Simulation summary

formula, symmetry, functional, remark, computed bandgap energy [eV]
LiAgPa₂O₆, "R3, #146", hybrid DFT (HSE06), -, 4.2
Ba₄(CN₂)N₂, "Pnma, #62", hybrid DFT (HSE06), -, 2.0
C₂H₅CuINS, "P31c, #159", hybrid DFT (HSE06), -, 2.6
CsSmW₂O₈, "P3̄m1, #164", hybrid DFT (HSE06), 4f levels left out, 6.2
Ca₃Ir₂Ge₂, "Pbcm, #57", DFT (r2SCAN), -, 0.0
CsAg₂OsBr₈, "P1̄, #2", hybrid DFT (HSE06), -, 0.0
C₁₄H₁₇N₅, "P1̄, #2", hybrid DFT (HSE06), -, 3.6
Ba₂MnNbS₆, "R3̄m, #166", DFT (r2SCAN), -, 0.0
NaCo₂(SeO₄)₂(OH)·H₂O, "Cm, #8", hybrid DFT (HSE06), -, 4.1
NaLiAl₄Si₂O₁₀(OH)₂, "C2, #5", hybrid DFT (HSE06), -, 7.2
Cs₂TiI₄F₂, "C2/m, #12", hybrid DFT (HSE06), -, 1.8
Pb3VBr8, R-3m, hybrid DFT (HSE06), -, 2.9
Pb2V2O7, P21/c, hybrid DFT (HSE06), -, 4.1
K₂NiTe₂, "Immm, #71", hybrid DFT (HSE06), -, 1.3
CsTlF₃, "Fm3̄m, #225", hybrid DFT (HSE06), -, 3.3
La₂O₂(O₂), "C2/m, #12", hybrid DFT (HSE06), -, 5.3
Ag2Mn2GeS6, C2/m, hybrid DFT (HSE06), -, 0.8
Li₂Ba₂CeS₅, "C2/m, #12", hybrid DFT (HSE06), -, 2.2
Li₂NbCl₆, "Pnnm, #58", hybrid DFT (HSE06), -, 1.7
HfMn4Al8, I4/mmm, DFT (r2SCAN), -, 0.0
C8H14S4, P-1, hybrid DFT (HSE06), -, 4.8
Rb₂Pu₃IrO₁₂, "C2, #5", hybrid DFT (HSE06), -, 0.8
KPbMnCl₅, "C2/c, #15", hybrid DFT (HSE06), -, 4.8
SrP₁₅, "P1̄, #2", hybrid DFT (HSE06), -, 0.0
Ta₅Rh₄Pt, "P4/mmm, #123", DFT (r2SCAN), -, 0.0
C₆H₄B₂Cl₆N₂Se, "C2/c, #15", hybrid DFT (HSE06), -, 2.6
NaSnVO₅, "C2/c, #15", hybrid DFT (HSE06), -, 3.8
Li₂Mg₂NiPtSn₂, "P4̄m2, #115", hybrid DFT (HSE06), -, 0.0
La₃PuO₇, "Cmcm, #63", DFT (r2SCAN), -, 1.2
RbCaRuCl₆, "P312, #149", hybrid DFT (HSE06), -, 2.2
V₄Si₄O₁₃, "P1̄, #2", hybrid DFT (HSE06), -, 1.1
LiBa₂CuH₆, "Fm3̄m, #225", DFT (r2SCAN), -, 1.2